crystal; functional; length of the first reactant's iridium–fluorine bond undergoing reaction [Å]; MBO(Ir–F) for the reacting bond in the first reactant; Ir Hirshfeld charge (first reactant) [e]; length of the reacting H–O bond in the second reactant [Å]; MBO(H–O) for the reacting bond in the second reactant
protonolysis channel of the gas-phase IrF6 + CH3C(O)OH reaction leading to Ir(CH3C(O)O)F5 + HF; ωB97X-D3(BJ); 1.83; 0.96; 0.87; 0.97; 0.95